DFT results

formula  space group  system  functional  remark  ⁹¹Zr isotropic hyperfine coupling constant [MHz]
monoclinic ZrO2  P21/c  interstitial N, charge 0, spin 1/2, about C1 symmetry, nucleus: Zr with 7 O at 2.05 to 2.35 Å and 1 N at 2.74 Å, 2.74 Å from the atom with the most spin  DD-PBE0 on HSE06 geometries  this charge is never the stable one; the isotropic part is numerically unsure by about 3 MHz; the isotropic part lacks core polarization  6.16
HfZrO4  Pc, No. 7  substitutional Cu impurity at the Hf site, polar orthorhombic phase, Hf and Zr in alternate (001) planes, charge -1, spin 1, about C1 symmetry, nucleus: Zr with 7 O at 2.04 to 2.28 Å, 3.5 Å from the atom with the most spin  DD-PBE0 on HSE06 geometries  hardly checked against measurements for such a metal; the isotropic part is numerically unsure by about 3 MHz; the isotropic part lacks core polarization  -4.08
ZrSiO4  I41/amd  vacancy of Si, charge -3, spin 1/2, about Cs symmetry, nucleus: Zr with 8 O at 1.91 to 2.37 Å, 4.52 Å from the atom with the most spin  PBEsol on HSE06 geometries  this charge is never the stable one; the isotropic part is numerically unsure by about 3 MHz; the isotropic part lacks core polarization  -6.86